{"formula": "RuIrPtNiAl4", "sg": "Pmmm", "case": "point defect Au_Pt, sublattice concentration 1/4", "xc": "DFT-r2SCAN", "density of states within about 0.4 eV of the Fermi level [states/eV per atom]": 0.333}
{"formula": "CaPd3O4", "sg": "Pm-3n", "case": "H substituting for O, 1 in 16", "xc": "MS2", "density of states within about 0.4 eV of the Fermi level [states/eV per atom]": 0.222}
{"formula": "InPtZn", "sg": "Imma", "xc": "DFT-PBEsol", "density of states within about 0.4 eV of the Fermi level [states/eV per atom]": 0.334}
{"formula": "BaCuRuAs2", "sg": "I-4m2", "xc": "DFT-r2SCAN", "density of states within about 0.4 eV of the Fermi level [states/eV per atom]": 0.700}
{"formula": "Nb2VC3", "sg": "Immm", "xc": "WC", "density of states within about 0.4 eV of the Fermi level [states/eV per atom]": 0.466}
{"formula": "Sr2Sc2CAs2", "sg": "P-6m2", "case": "neutral Sr vacancy, 28-atom cell", "xc": "DFT-PBEsol", "density of states within about 0.4 eV of the Fermi level [states/eV per atom]": 0.415}
{"formula": "Ga2NP", "sg": "R3m", "case": "point defect C_P, sublattice concentration 1/7", "xc": "DFT-PBEsol", "density of states within about 0.4 eV of the Fermi level [states/eV per atom]": 0.108}
{"formula": "Sn2WMoS8", "sg": "Pmm2", "case": "point defect Ga_Sn (site 1 of 2), sublattice concentration 1/4", "xc": "r2SCAN+SOC", "density of states within about 0.4 eV of the Fermi level [states/eV per atom]": 0.337}